- Cr<sub>5</sub>S<sub>4</sub> (I4/m, No. 87), on the lattice of V5S4: DFT-r2SCAN (remark: doubtful) avg. NN distance r<sub>NN</sub> 2.342 Å, avg. 1NN shell distance (Cr site) 2.465 Å
- Zr<sub>8</sub>LiPdAg<sub>2</sub> (I4/mmm, No. 139), +3% shear strain between [100] and [001]: DFT-r2SCAN avg. NN distance r<sub>NN</sub> 2.928 Å, minimum first-shell distance around Zr 2.881 Å, longest Zr bond length in the first coordination shell 3.256 Å
- AgCuTl<sub>2</sub>S<sub>4</sub> (I-42m, No. 121), +3.6% biaxial strain in the (001) plane, other dimensions held: DFT-r2SCAN avg. NN distance r<sub>NN</sub> 2.448 Å, minimum first-shell distance around Tl 2.649 Å, longest Tl bond length in the first coordination shell 2.649 Å
- WO<sub>3</sub> (Pbcn, No. 60), +1% uniaxial strain along [100], other dimensions held: DFT-HSE06 avg. NN distance r<sub>NN</sub> 1.776 Å, minimum first-shell distance around W 1.761 Å, longest W bond length in the first coordination shell 2.122 Å
- SrCaCu<sub>2</sub>Si<sub>2</sub> (P4mm, No. 99), on the lattice of SrCaIr2Si2: DFT-PBEsol avg. NN distance r<sub>NN</sub> 2.628 Å, average nearest-neighbor distance at the 4-coordinate Cu site 2.412 Å
- Cd2Fe3Si (R-3m), +2.4% biaxial strain in the (0001) plane, other dimensions held: DFT-r2SCAN avg. NN distance r<sub>NN</sub> 2.564 Å, minimum first-shell distance around Fe 2.440 Å, longest Fe bond length in the first coordination shell 3.003 Å
- Lu<sub>2</sub>Ge<sub>2</sub>O<sub>7</sub> (Fd-3m, No. 227), on the lattice of Lu2Si2O7: DFT-r2SCAN avg. NN distance r<sub>NN</sub> 1.901 Å, average nearest-neighbor distance at the 6-coordinate Ge site 1.842 Å
- Ca4AsSbO (I4mm), +1.6% biaxial strain in the (100) plane, other dimensions held: DFT-HSE06 avg. NN distance r<sub>NN</sub> 2.646 Å, minimum first-shell distance around Sb 3.261 Å, longest Sb bond length in the first coordination shell 3.362 Å
- KTlS<sub>3</sub> (Cmc2<sub>1</sub>, No. 36), +1.12% shear strain between [001] and [010]: DFT-r2SCAN avg. NN distance r<sub>NN</sub> 2.515 Å, minimum first-shell distance around K 3.142 Å, longest K bond length in the first coordination shell 3.634 Å
- Sn<sub>7</sub>Se<sub>5</sub>Te<sub>2</sub> (R-3m, No. 166), +6.75% shear strain between [11-20] and [0001]: DFT-r2SCAN avg. NN distance r<sub>NN</sub> 2.956 Å, minimum first-shell distance around Sn 2.912 Å, longest Sn bond length in the first coordination shell 3.226 Å
- CsICl<sub>2</sub> (P6<sub>3</sub>/mmc, No. 194), on the lattice of RbICl2: DFT-r2SCAN avg. NN distance r<sub>NN</sub> 2.744 Å, average nearest-neighbor distance at the 6-coordinate Cs site 3.332 Å
- hexagonal LiO, +1.6% biaxial strain in the (10-10) plane, other dimensions held: DFT-r2SCAN avg. NN distance r<sub>NN</sub> 1.793 Å, minimum first-shell distance around Li 1.959 Å, longest Li bond length in the first coordination shell 2.152 Å